We ran HSE06 on a Gd atom occupying a Cd lattice site in CdGeAsP (space group I2₁2₁2₁) (remark: 4f levels left out) and found that its ε(+1/0) − Ev is 1.05 eV and its Ec − ε(+1/0) is 0.00 eV. When Al on Hf's site in cubic Hf3N4 (space group I-43d) (in equilibrium with the phases into which the crystal would decompose) is calculated with r2SCAN with HSE06 band edges (remark: further charges may be stable), the defect formation energy of the +1 charge state for EF at the valence band edge is 3.19 eV and the defect formation energy of the -1 charge state for EF at the valence band edge is 3.21 eV. We ran r2SCAN+rVV10 on the (010) face of Ga₄BaSe₇ (space group Pc) (outermost layer a half layer of Se, subsurface BaGaSe, from the bulk band edges) and found that its electron affinity (EA) is 3.45 eV. When Mg on La's site in La2Zr2O7 (space group C2/m) is calculated with DD-RSH-CAM, the ε(0/-1) − Ev is 2.34 eV and the Ec − ε(0/-1) is 4.86 eV. When In on W's site in 2H-WSe2 (space group P63/mmc) is calculated with DD-RSH-CAM (remark: further charges may be stable), the luminescence band width at 300 K for capture of an electron by the defect with charge 0 is 0.16 eV. We ran r2SCAN with HSE06 band edges on a vacancy on the Mg sublattice in HfMg₂O₄ (space group C2/m) and found that its luminescence band width at 300 K for capture of an electron by the defect with charge -1 is 0.75 eV. We ran r2SCAN on the (110) face of Zn₅Pd₃ (space group Cmmm) (outermost layer 2 Zn, subsurface Pd) and found that its work function φ is 4.10 eV. When a N atom occupying an O lattice site complexed with a N atom occupying an O lattice site in rhombohedral AlLaO₃ is calculated with HSE06, the binding energy of the complex for N_O⁰ + N_O⁰ ⇌ (N_O–N_O)⁰ (positive if bound) is 1.07 eV. When the (110) face of VHfO₄ (space group I4₁md) (outermost layer O, subsurface O and HfV) is calculated with r2SCAN+U, the filled surface-state position with respect to the VB maximum is 0.44 eV and the mean tensile surface stress (τ11 + τ22)/2 is 0.5 N/m. We ran HSE06 on a Ca atom occupying an Y lattice site complexed with a Ca atom occupying an Y lattice site in cubic Y₂O₃ (space group Ia3̄) and found that its binding energy of the complex for Fermi level in the middle of the gap (positive if bound) is -0.37 eV, its binding energy of the complex for Fermi level at the conduction band minimum (positive if bound) is -0.37 eV and its binding energy of the complex for neutral defects (positive if bound) is 0.68 eV. When B on Se's site in CuBSe2 (space group Pna21) (site 4a at 0.11 0.14 0.61) is calculated with DD-RSH-CAM (remark: further charges may be stable), the ε(-1/-2) − Ev is 2.05 eV, the Ec − ε(-1/-2) is 0.82 eV, the ε(-2/-3) − Ev is 2.10 eV and the Ec − ε(-2/-3) is 0.77 eV. We ran r2SCAN on a dilute B atom occupying a Si lattice site in Ti₅Si₃ (space group P6₃/mcm) and found that its solution energy at the solubility limit is 0.92 eV and its volume change of the host lattice is -7.2 Å³ per solute atom.